DFT results

Q: What does optB88-vdW//rev-vdW-DF2 give for RuOF4* → RuOF3* + F* on Ru(0001) (remark: the same calculation in rev-vdW-DF2 missed its lab check)?
A: The activation barrier from the adsorbed reactant is 0.24 eV and the energy of the transition state relative to the gas-phase reactant is -4.45 eV.

Task: estimate the RPBE//rev-vdW-DF2 result for Mo(OH)* → MoO* + H* on Mo(321).
Answer: activation barrier from the adsorbed reactant 0.89 eV